Computed values

According to DFT-r2SCAN, the (111) face of Sc12Ni6Si in Im-3 has an E_surf of 1.43 J m-2.

According to DFT-r2SCAN, the (10-13) face of Nb2MnFe3 in P63/mmc has an E_surf of 2.61 J m-2.

According to r2SCAN+rVV10, the (001) surface of OsSbTe in P21/c has an E_surf of 1.38 J m-2.

At the DFT-r2SCAN level, the (010) face of Ba2YAlTe5 in Cmc21 shows an E_surf of 0.34 J m-2.

At the r2SCAN+rVV10 level, the (041) surface of YMoB4 in Pbam shows an E_surf of 2.76 J m-2.

At the DFT-r2SCAN level, the (11-22) surface of Hf5Sn3 in P63/mcm shows an E_surf of 1.58 J m-2.

At the DFT-r2SCAN level, the (11-20) surface of MnPd5 in P-62m shows an E_surf of 1.57 J m-2.

According to r2SCAN+rVV10, the (100) face of La2Bi4O9 in C2 has an E_surf of 0.16 J m-2.

At the DFT-r2SCAN level, the (11-1) face of ordered MgSnAs1.5P0.5 in C2 shows an E_surf of 0.69 J m-2.

At the r2SCAN+rVV10 level, the (111) face of cubic La2O3 shows an E_surf of 0.89 J m-2.

According to DFT-r2SCAN, the (001) face of Mn2FeSn3 in Cmmm has an E_surf of 0.91 J m-2.

According to DFT-r2SCAN, the (105) face of Cu2Ag3 in P4/nmm has an E_surf of 1.14 J m-2.